Computed values

(001) monoclinic Fe<sub>2</sub>Ir surface [#12], 11.7 Å film; DFT (r2SCAN); surface energy: 2.62 J/m2
monoclinic Mo<sub>8</sub>Si<sub>6</sub>TaV [#5], neutral vanadium on the Si site (next to 8 Mo and 2 Si), 32-atom cell, from the pure elements; vdW-DF-cx (remark: doubtful: it includes the strain energy of another functional's geometry); defect formation energy: 1.68 eV
trigonal AgAl<sub>2</sub>Cu<sub>3</sub> [#156], neutral Ag vacancy, 54-atom cell; GAM; density of states within about 0.4 eV of the Fermi level: 0.287 states/eV per atom
trigonal C<sub>4</sub>SiTi<sub>2</sub>W [#156], Mo dopant on a W site, 1 in 4; optB86b-vdW; density of states within about 0.4 eV of the Fermi level: 0.355 states/eV per atom
(110) α-iron surface, 11.8 Å film; DFT (PBEsol); density of states within about 0.2 eV of the Fermi level: 1.059 states/eV per atom; spin polarisation near the Fermi level: 24.19 %; largest spin moment on one atom: 2.440 μB; magnetocrystalline anisotropy (positive for an easy axis): 0.062 meV/atom; magnetocrystalline anisotropy per area of the film (positive for an easy axis): 1.091 mJ/m²; orbital moment of the most magnetic element: 0.045 μB
NbV2Ir5 [Amm2]; optB88-vdW (remark: doubtful: it includes the strain energy of another functional's geometry); energy of mixing from V3Ir5 and Nb3Ir5 in the Amm2 structure: 7.355 meV/atom
monoclinic AsCu<sub>3</sub>SSe<sub>3</sub> [#8], Bi dopant on an As site, 1 in 4; DFT (LDA); density of states within about 0.4 eV of the Fermi level: 0.441 states/eV per atom
tetragonal ordered Cd<sub>0.8</sub>Zn<sub>0.2</sub>S [#82]; DFT (PBEsol); mean electron mass: 0.12 m_e
Ti3W2Zn [P4/mmm], (110) surface, 4.5 Å film; r2SCAN+SOC; work function: 4.50 eV
monoclinic ordered NiSe<sub>1.5</sub>S<sub>0.5</sub> [#12]; r2SCAN+D3(BJ); lattice constant a: 11.51 Å; lattice constant b: 3.491 Å; lattice constant c: 11.57 Å; density: 6.181 g/cm³; mean distance to the nearest neighbour: 2.318 Å; β of the conventional cell: 116.8 °
(11-20) rhombohedral ordered Ba<sub>0.5</sub>Sr<sub>0.5</sub>F surface [#166], 8.8 Å film; HISS+SOC; density of states within about 0.2 eV of the Fermi level: 0.260 states/eV per atom
monoclinic As<sub>2</sub>BaO<sub>6</sub> [#15], I dopant on an As site (6-fold site), 1 in 8; r2SCAN+D4; computed widest gap near the Fermi level: 3.056 eV; computed gap between filled and empty levels: 3.056 eV